Simulation summary

formula & space group & system & theory & remark & result \\
\hline
tetragonal TaPt$_7$ & I4/mmm, #139 & - & DFT-PBEsol & doubtful & D(E) averaged from about 0.2 eV below to about 0.2 eV above E$_F$ 0.814 states/eV per atom \\
MnFePtNi & P4mm & at 12 GPa & DFT-PBEsol & not the ground state; doubtful: the cell's symmetry or starting geometry may have kept it from a lower structure & D(E) averaged from about 0.2 eV below to about 0.2 eV above E$_F$ 1.344 states/eV per atom; mean magnitude of the group velocity on the Fermi surface 2.156 10⁵ m/s; electron spin polarization in an energy window around E$_F$ 14.31 %; largest local magnetic moment (spin contribution) 2.270 Bohr magnetons \\
AlB2-type NbB$_2$ & - & +3.6% (10$\bar{1}$0) biaxial strain, out-of-plane dimension fixed & HSE12s & - & D(E) averaged from about 0.2 eV below to about 0.2 eV above E$_F$ 0.324 states/eV per atom; mean magnitude of the group velocity on the Fermi surface 9.080 10⁵ m/s \\
orthorhombic Ag$_9$Li & Pmmm, #47 & at the lattice parameters of Ag$_9$Cu & DFT (LDA) & doubtful: the k-mesh, or the interpolation on it, may be too coarse & D(E) averaged from about 0.2 eV below to about 0.2 eV above E$_F$ 0.260 states/eV per atom \\